Calculated properties

With r²SCAN ΔSCF on r²SCAN+rVV10 geometries, we obtain for a Br atom (in BrSi; bonded to Si) of reacted SiBr4 (split into BrSi (on Ru) and 3 × Br (on Ru)) on adsorbate-free Ru(0001) (adsorbed at a surface density of 0.99 × 10¹⁴ per cm²) (remark: its lab check passed, but had no case like this; other products may be lower) a Br 3d5/2 BE (vs. E_F, one-point calibration to experiment) of 69.10 eV.

With HSE06 ΔSCF on r²SCAN+rVV10 geometries, we obtain for a Br atom (no bond to the surface; accepting 4 H bonds from N) of reacted HBr (split into Br (with no bond to the surface) and H (on N)) on NH2/NH-terminated β-Si3N4(0001) with 6.0 NH2 nm⁻² and 6.0 NH nm⁻² (adsorbed at a surface density of 0.67 × 10¹⁴ per cm²) (remark: its lab check passed, but had no case like this; other products may be lower) a Br 3d5/2 BE (vs. E_vac of the adsorbate-free surface, one-point calibration to experiment) of 71.14 eV.

With PBEsol ΔSCF on r²SCAN+rVV10 geometries, we obtain for a Br atom (in Br3Ti; bonded to Ti, and to Ru of the surface; one of 3 alike) of reacted TiBr4 (split into Br3Ti (on Al and Ru) and Br (on Ru)) on bare RuAl (110) substrate (adsorbed at a surface density of 1.00 × 10¹⁴ per cm²) (remark: its lab check passed, but had no case like this; other products may be lower) a Br 3d5/2 BE (vs. E_F, one-point calibration to experiment) of 69.19 eV.

Calculations on a Br atom (in Br2Ge; bonded to Ge, and to 3 Cu of the surface; one of 2 alike) of reacted GeBr4 (split into Br2Ge (on Cu) and 2 × Br (on Cu)) on adsorbate-free Cu(111) (adsorbed at a surface density of 1.14 × 10¹⁴ per cm²) with RPBE ΔSCF on r²SCAN+rVV10 geometries (remark: its lab check passed, but had no case like this; other products may be lower) yield a Br 3d5/2 BE (vs. E_F, one-point calibration to experiment) of 68.99 eV.

With HSE06 ΔSCF on r²SCAN+rVV10 geometries, we obtain for a Br atom (in Br3Hf; bonded to Hf; accepting an H bond from O; Br-Hf 2.56 Å; one of 2 alike) of the adsorbed product of the step O-H* + HfBr4 → O-HfBr3* + HBr on hydroxylated α-Al2O3(0001) slab carrying 15.3 bridging OH groups per square nanometer of surface (adsorbed at a surface density of 0.73 × 10¹⁴ per cm²) (remark: its lab check passed, but had no case like this; the product may have lower forms) a Br 3d5/2 BE (vs. E_vac of the adsorbate-free surface, one-point calibration to experiment) of 73.06 eV.

With r²SCAN ΔSCF on r²SCAN+rVV10 geometries, we obtain for a Br atom (in Br3Hf; bonded to Hf, and to Hf of the surface; Br-Hf 2.75 Å, Br-surface Hf 2.88 Å) of the adsorbed product of the step O-H* + HfBr4 → O-HfBr3* + HBr on hydroxylated (-111) face of monoclinic-phase HfO2 bearing 2.3 terminal and 2.3 bridging OH groups per square nanometer (adsorbed at a surface density of 0.76 × 10¹⁴ per cm²) (remark: its lab check passed, but had no case like this; the product may have lower forms) a Br 3d5/2 BE (vs. E_vac of the adsorbate-free surface, one-point calibration to experiment) of 73.72 eV.

With r²SCAN ΔSCF on r²SCAN+rVV10 geometries, we obtain for a Br atom (bonded to Si; one of 3 alike) of intact adsorbed SiBr4 on clean NiSi(010) (Pnma setting, b the shortest axis) (adsorbed at a surface density of 0.89 × 10¹⁴ per cm²) (remark: its lab check passed, but had no case like this; the thin slab distorts; the surface is metastable, as it has a lower form; at best metastable, as a reacted form is lower; a charge-transfer final state, so the main line may lie higher) a Br 3d5/2 BE (vs. E_F, one-point calibration to experiment) of 70.63 eV.